According to r²SCAN, MoWSi2C4 (P3m1) has a cell volume per atom of 12 A^3/atom.
At the HSE level, Zn7S5SeTe (R3m) shows a computed band-gap energy of 1.2 eV.
At the GGA-PBEsol level, NiRuF6 (P312) shows a formation energy per atom of -1.7 eV atom⁻¹.
At the HSE06+D3(BJ) level, LiCoCl3 (Cmc21) shows a computed band-gap energy of 4.1 eV.
At the MS1 level, Cu3NbO4 (I-42m) shows a formation energy per atom of -1.2 eV atom⁻¹.
At the EAM (force field) level, Ag8Pb (I4/mmm) shows a cell volume per atom of 19 A^3/atom.
According to r2SCAN-L, VS2H (R3m) (+3% uniaxial strain along [1-100]) (remark: doubtful) has a CBM effective mass of 1.19 m0.
At the r²SCAN level, KNbS3 (Amm2) (-2.4% uniaxial deformation along [001]) (remark: doubtful: it relaxed to a cell whose proportions differ from the given one's by over 8%) shows a computed lowest direct band-gap energy E_dir of 1.372 eV.